Computed values

formula & symmetry & method & result \\
\hline
monoclinic Ba2LuScAu2Te6 & C2/m, #12 & SevenNet-l3i5 (machine-learned potential) & polycrystalline shear modulus in the Voigt-Reuss-Hill approximation 11.13 GPa; Young's modulus (Voigt–Reuss–Hill average) 29.98 GPa; largest normal-mode wavenumber at the simulation cell's Brillouin-zone center 180.3 cm-1; VRH Poisson's ratio 0.347; longitudinal wave velocity of the polycrystalline aggregate 2.571 km/s; v_t (polycrystal) 1.246 km/s \\
monoclinic Cs2Rh2SeS3 & Cm, #8 & MACE-MPA-0 (machine-learned potential) & polycrystalline shear modulus in the Voigt-Reuss-Hill approximation 29.53 GPa; Young's modulus (Voigt–Reuss–Hill average) 76.17 GPa; largest normal-mode wavenumber at the simulation cell's Brillouin-zone center 297.2 cm-1; excess enthalpy over a mechanical mixture of R-3m CsRhSe2 and R-3m CsRhS2 6.296 meV per atom; VRH Poisson's ratio 0.290; longitudinal wave velocity of the polycrystalline aggregate 4.208 km/s \\
cubic Pu4Bi3Sb & Pm-3m, #221 & PET-OMat-S (machine-learned potential) & polycrystalline shear modulus in the Voigt-Reuss-Hill approximation 27.24 GPa; Young's modulus (Voigt–Reuss–Hill average) 68.85 GPa; largest normal-mode wavenumber at the simulation cell's Brillouin-zone center 117.9 cm-1; excess enthalpy over a mechanical mixture of Fm-3m PuBi and Fm-3m PuSb 5.594 meV per atom; VRH Poisson's ratio 0.264; longitudinal wave velocity of the polycrystalline aggregate 2.777 km/s \\
B1 cadmium(II) oxide & - & PET-OMat-S (machine-learned potential) & polycrystalline shear modulus in the Voigt-Reuss-Hill approximation 42.26 GPa; Young's modulus (Voigt–Reuss–Hill average) 113.7 GPa; second-order elastic constant C11 174.8 GPa; second-order elastic constant C12 96.48 GPa; second-order elastic constant C44 44.48 GPa; VRH Poisson's ratio 0.345 \\
monoclinic NaLiMgTe2 & Cm, #8 & PET-MAD-S 1.6+D3(BJ) (machine-learned potential) & polycrystalline shear modulus in the Voigt-Reuss-Hill approximation 15.98 GPa; Young's modulus (Voigt–Reuss–Hill average) 39.79 GPa; VRH Poisson's ratio 0.245; longitudinal wave velocity of the polycrystalline aggregate 3.529 km/s; v_t (polycrystal) 2.051 km/s; Debye temperature from elastic wave velocities 225.7 K \\
hexagonal La3RhNi2Sn3 & P-62m, #189 & SevenNet-0 (machine-learned potential) & polycrystalline shear modulus in the Voigt-Reuss-Hill approximation 24.13 GPa; Young's modulus (Voigt–Reuss–Hill average) 66.05 GPa; second-order elastic constant C11 100.3 GPa; second-order elastic constant C12 60.20 GPa; second-order elastic constant C13 82.05 GPa; second-order elastic constant C33 135.8 GPa \\
Sc2RuZn2 & I4/mmm & DFT (PBEsol) & polycrystalline shear modulus in the Voigt-Reuss-Hill approximation 56.68 GPa; Young's modulus (Voigt–Reuss–Hill average) 144.2 GPa; second-order elastic constant C11 198.6 GPa; second-order elastic constant C12 58.89 GPa; second-order elastic constant C13 78.52 GPa; second-order elastic constant C33 131.2 GPa \\
tetragonal BaPdTe & I41md, #109 & PET-OMat-S (machine-learned potential) & polycrystalline shear modulus in the Voigt-Reuss-Hill approximation 19.96 GPa; Young's modulus (Voigt–Reuss–Hill average) 53.03 GPa; second-order elastic constant C11 76.36 GPa; second-order elastic constant C12 30.09 GPa; second-order elastic constant C13 40.02 GPa; second-order elastic constant C33 96.97 GPa \\
monoclinic Sb6SSe3Te5 & Cm, #8 & SevenNet-0+D3(BJ) (machine-learned potential) & polycrystalline shear modulus in the Voigt-Reuss-Hill approximation 11.88 GPa; Young's modulus (Voigt–Reuss–Hill average) 32.48 GPa; VRH Poisson's ratio 0.367 \\
monoclinic ScMo5 & C2/m, #12 & MACE-MPA-0 (machine-learned potential) & polycrystalline shear modulus in the Voigt-Reuss-Hill approximation 90.85 GPa; Young's modulus (Voigt–Reuss–Hill average) 243.5 GPa; VRH Poisson's ratio 0.340; longitudinal wave velocity of the polycrystalline aggregate 6.502 km/s; v_t (polycrystal) 3.201 km/s; Debye temperature from elastic wave velocities 421.4 K \\
tetragonal AuCu3Al2 & I41/amd, #141 & PET-OMat-S (machine-learned potential) & polycrystalline shear modulus in the Voigt-Reuss-Hill approximation 36.11 GPa; Young's modulus (Voigt–Reuss–Hill average) 98.84 GPa; second-order elastic constant C11 145.2 GPa; second-order elastic constant C12 129.6 GPa; second-order elastic constant C13 100.8 GPa; second-order elastic constant C33 176.5 GPa \\
NiC2N2Se2 & C2/m & r²SCAN+rVV10 & polycrystalline shear modulus in the Voigt-Reuss-Hill approximation 14.37 GPa; Young's modulus (Voigt–Reuss–Hill average) 36.68 GPa; highest spin moment of any atom 1.414 Bohr magnetons; VRH Poisson's ratio 0.276 \\